* PbUO4 (space group Pbcm), Bi on Pb's site: r2SCAN with HSE06 band edges (remark: further charges may be stable) emission linewidth at 300 K for hole capture by the 0 charge state 0.57 eV
* Ba2Ho(BO3)2Cl (space group P21/m), magnesium substitutional on holmium: r2SCAN with HSE06 band edges (remark: further charges may be stable) emission FWHM at 300 K for electron capture in charge state 0 0.78 eV
* AlVO4 (space group C2/m), chlorine substitutional on oxygen, lattice site 4i, frac. coords [0.14, 0, 0.01]: r2SCAN with HSE06 band edges (remark: further charges may be stable) emission linewidth at 300 K for hole capture by the 0 charge state 0.51 eV
* Ba3Hf2O7 (space group I4/mmm), Nb on Hf's site: r2SCAN with HSE06 band edges (remark: further charges may be stable) emission linewidth at 300 K for hole capture by the 0 charge state 0.66 eV
* rhombohedral LaOF, oxygen antisite on the fluorine site: r2SCAN with HSE06 band edges (remark: further charges may be stable) emission FWHM at 300 K for electron capture in charge state 0 0.67 eV
* SrAu2O4 (space group I41/a), missing oxygen atom: r2SCAN with HSE06 band edges emission linewidth at 300 K for hole capture by the -1 charge state 0.35 eV
* Ca2LaNbO6 (space group Pc), Cr on Nb's site: r2SCAN with HSE06 band edges emission linewidth at 300 K for hole capture by the -2 charge state 0.66 eV
* I-Cu2WS4 (space group I-42m), F on S's site: r2SCAN+rVV10 with HSE06 band edges emission linewidth at 300 K for hole capture by the 0 charge state 0.28 eV
* hexagonal La2O3 (space group P-3m1), gold substitutional on lanthanum: HSE06 emission FWHM at 300 K for electron capture in charge state +3 0.84 eV
* MgZn4S5 (space group P3m1), lithium substitutional on magnesium, Wyckoff position 1a (0, 0, 0): r2SCAN with HSE06 band edges (remark: further charges may be stable) emission FWHM at 300 K for electron capture in charge state 0 0.41 eV
* Mg4P6N12S (space group I-43m), arsenic substitutional on sulfur: r2SCAN with HSE06 band edges emission FWHM at 300 K for electron capture in charge state 0 0.53 eV
* LiScO2 (space group I41/amd), Pr on Li's site: r2SCAN with HSE06 band edges emission linewidth at 300 K for hole capture by the +1 charge state 0.57 eV